According to r2SCAN shifted to the HSE06 gap, CuP4N7 (space group Pmn21) has a refractive index at 589 nm (along a) of 2.10, a refractive index at 589 nm (along b) of 2.07 and a refractive index at 589 nm (along c) of 1.98.

At the r2SCAN shifted to the HSE06 gap with spin–orbit coupling level, AlGeTe3 (space group P-31m) shows a refractive index at 589 nm (across c) of 4.61 and a refractive index at 589 nm (along c) of 3.35.